Computed values

r2SCAN run on Ca4Ag3In (space group R-3m) finished: nearest neighbours (Ca–Ag) = 3.15 Å, nearest neighbours (Ca–In) = 3.25 Å
r2SCAN run on Ba3ZrIr2O9 (space group P6_3/mmc) finished: nearest neighbours (Ir–O) = 2.01 Å, nearest neighbours (Zr–O) = 2.09 Å, nearest neighbours (Ba–O) = 2.83 Å